According to r²SCAN+rVV10, a surface Si atom (bonded to 4 Ti and 3 Si, and to Zn of the adsorbate; level with the adsorbate-free surface's top heavy atom; one of 2 alike) beside intact adsorbed ZnMe2 on pristine (001) facet of C54-type TiSi2 (at a coverage of 0.64/nm²) (remark: the thin slab distorts; the surface is metastable, as it has a lower form) has a smallest bond length d(Si–Ti) of 2.50 angstrom, a longest Si–Ti bond of 2.83 angstrom, a min. Si-Si bond distance of 2.53 angstrom, a max. Si-Si bond distance of 2.59 angstrom and a Si–Zn bond length to the adsorbate of 2.43 angstrom.